Simulation summary

Calculations on RaCa6O17P4 (R-3m, no. 166) with DFT (r2SCAN) yield a magnetic moment of 0.00 μB per atom.

With r²SCAN+rVV10, we obtain for Rb2PtC4N4 (P21/c, no. 14) a magnetic moment of 0.00 μB per atom.

With r²SCAN+rVV10, we obtain for DyNdTe2 (R3m, no. 160) (remark: 4f moments left out) a magnetic moment of 0.00 μB per atom.

Calculations on PbMnO3 (C2/c) with DFT (r2SCAN) yield a magnetic moment of 0.00 μB per atom.

With DFT (r2SCAN), we obtain for Gd2Ba2O5 (P4mm, no. 99) a magnetic moment of 0.00 μB per atom.

With hybrid DFT (HSE06), we obtain for Ba3Al3N5 (P-1) a magnetic moment of 0.00 μB per atom.

With r²SCAN+U, we obtain for Ba3CoO5 (I4/mcm) a magnetic moment of 0.00 μB per atom.

Calculations on MnPuGe (P63/mmc, no. 194) with DFT (r2SCAN) yield a magnetic moment of 0.46 μB per atom.

With HSE06+D3, we obtain for MgGa2Se2S2 (R-3m) a magnetic moment of 0.00 μB per atom.

Calculations on CuY2Ge (Amm2, no. 38) with DFT (r2SCAN) yield a magnetic moment of 0.00 μB per atom.

Calculations on UCs2O4 (I4/mmm, no. 139) with r²SCAN+rVV10 yield a magnetic moment of 0.00 μB per atom.

With hybrid DFT (HSE06), we obtain for Al3Ga28SbO48 (P1, no. 1) a magnetic moment of 0.00 μB per atom.